Simulation summary

Q: What does DFT (PBEsol) give for HfZrO4 (Pc) (-1.6% biaxial strain in the (001) plane)?
A: The length of lattice vector a is 4.975 angstrom, the lattice parameter b is 4.953 angstrom, the lattice parameter c is 5.302 angstrom, the density is 8.483 g/cm³, the average nearest-neighbor distance ⟨dNN⟩ is 2.048 angstrom and the distance from zirconium to the closest atom in its first coordination shell is 2.018 angstrom.

Q: What does DFT (PBEsol) give for trigonal ordered CuGa0.5Al0.5O2 (#164) ((0001) biaxial strain, ε = -1.2%)?
A: The length of lattice vector a is 2.877 angstrom, the lattice parameter c is 11.42 angstrom, the density is 5.839 g/cm³, the average nearest-neighbor distance ⟨dNN⟩ is 1.873 angstrom, the distance from copper to the closest atom in its first coordination shell is 1.849 angstrom and the maximum first-shell Cu–neighbour separation r_max is 1.855 angstrom.

Task: estimate the DFT (PBE) result for hexagonal Fe3DyGe2 (#191).
Answer: length of lattice vector a 5.222 angstrom and lattice parameter c 3.865 angstrom

Task: estimate the r2SCAN meta-GGA result for rhombohedral InGa2N3 (#146).
Answer: length of lattice vector a 5.732 angstrom, lattice parameter c 16.15 angstrom, density 6.424 g/cm³, average nearest-neighbor distance ⟨dNN⟩ 1.980 angstrom, distance from gallium to the closest atom in its first coordination shell 1.922 angstrom and maximum first-shell Ga–neighbour separation r_max 2.024 angstrom

Task: estimate the DFT (PBEsol) result for tetragonal BiScNa2Sb (#129) ((001) biaxial strain, ε = +1.6%).
Answer: length of lattice vector a 4.299 angstrom, lattice parameter c 16.78 angstrom, density 4.517 g/cm³, average nearest-neighbor distance ⟨dNN⟩ 3.077 angstrom, distance from bismuth to the closest atom in its first coordination shell 3.050 angstrom and maximum first-shell Bi–neighbour separation r_max 3.486 angstrom

Q: What does r2SCAN meta-GGA give for monoclinic V2CoSe4 (#12) (+1% [100] uniaxial strain)?
A: The length of lattice vector a is 12.86 angstrom, the lattice parameter b is 3.379 angstrom, the lattice parameter c is 6.108 angstrom, the density is 6.688 g/cm³, the average nearest-neighbor distance ⟨dNN⟩ is 2.420 angstrom and the distance from cobalt to the closest atom in its first coordination shell is 2.407 angstrom.

Task: estimate the r2SCAN meta-GGA result for orthorhombic NbBiBa2O6 (#38) (at 7.5 GPa).
Answer: length of lattice vector a 8.226 angstrom, lattice parameter b 6.080 angstrom, lattice parameter c 6.135 angstrom, density 7.279 g/cm³ and average nearest-neighbor distance ⟨dNN⟩ 2.135 angstrom

Q: What does DFT (PBEsol) give for tetragonal SnHfCa2O6 (#107) (at 6 GPa)?
A: The length of lattice vector a is 5.640 angstrom, the lattice parameter c is 8.127 angstrom, the density is 6.081 g/cm³, the average nearest-neighbor distance ⟨dNN⟩ is 2.081 angstrom and the mean distance between the calcium site and the 4 closest atoms is 2.462 angstrom.

Task: estimate the r2SCAN meta-GGA result for tetragonal InYF6 (#123).
Answer: length of lattice vector a 4.255 angstrom, lattice parameter c 8.470 angstrom, density 3.440 g/cm³, average nearest-neighbor distance ⟨dNN⟩ 2.099 angstrom, distance from indium to the closest atom in its first coordination shell 2.051 angstrom and maximum first-shell In–neighbour separation r_max 2.128 angstrom

Q: What does PBE+D3(BJ) give for trigonal ordered GaTe0.25Se0.25S0.5 (#156) ((0001) biaxial strain, ε = +1.6%)?
A: The length of lattice vector a is 3.837 angstrom, the lattice parameter c is 31.14 angstrom, the density is 4.596 g/cm³, the average nearest-neighbor distance ⟨dNN⟩ is 2.463 angstrom, the distance from sulfur to the closest atom in its first coordination shell is 2.422 angstrom and the maximum first-shell S–neighbour separation r_max is 2.423 angstrom.

Task: estimate the DFT (PBE) result for monoclinic Al6ZnSiN8 (#6) ((010) biaxial strain, ε = -0.75%).
Answer: length of lattice vector a 4.986 angstrom, lattice parameter b 6.328 angstrom, lattice parameter c 5.345 angstrom, density 3.618 g/cm³, average nearest-neighbor distance ⟨dNN⟩ 1.842 angstrom and distance from zinc to the closest atom in its first coordination shell 2.032 angstrom

Q: What does PBE+D3(BJ) give for trigonal ordered In0.25Ga0.75Te (#156) (+1% [1-100] uniaxial strain)?
A: The length of lattice vector a is 4.167 angstrom, the lattice parameter c is 16.75 angstrom, the density is 5.536 g/cm³, the average nearest-neighbor distance ⟨dNN⟩ is 2.630 angstrom, the distance from indium to the closest atom in its first coordination shell is 2.615 angstrom and the maximum first-shell In–neighbour separation r_max is 2.824 angstrom.

Q: What does DFT (PBEsol) give for Fe3Ga3N4Cl4 (Imm2)?
A: The length of lattice vector a is 6.396 angstrom, the lattice parameter b is 6.478 angstrom, the lattice parameter c is 9.733 angstrom, the density is 4.731 g/cm³, the average nearest-neighbor distance ⟨dNN⟩ is 2.038 angstrom and the distance from nitrogen to the closest atom in its first coordination shell is 1.884 angstrom.

Task: estimate the DFT (PBEsol) result for Mo2Ru3Ag3 (Amm2).
Answer: length of lattice vector a 4.443 angstrom, lattice parameter b 5.541 angstrom, lattice parameter c 9.729 angstrom, density 11.35 g/cm³, average nearest-neighbor distance ⟨dNN⟩ 2.620 angstrom and distance from ruthenium to the closest atom in its first coordination shell 2.497 angstrom

Q: What does DFT (PBEsol) give for hexagonal CrMo3N4 (#187)?
A: The length of lattice vector a is 2.789 angstrom, the lattice parameter c is 11.08 angstrom, the density is 8.808 g/cm³, the average nearest-neighbor distance ⟨dNN⟩ is 2.096 angstrom, the distance from nitrogen to the closest atom in its first coordination shell is 2.036 angstrom and the maximum first-shell N–neighbour separation r_max is 2.191 angstrom.

Q: What does DFT (PBE) give for Ge3SSe2 (P-3m1)?
A: The length of lattice vector a is 3.946 angstrom, the lattice parameter c is 9.660 angstrom, the density is 5.201 g/cm³ and the average nearest-neighbor distance ⟨dNN⟩ is 2.777 angstrom.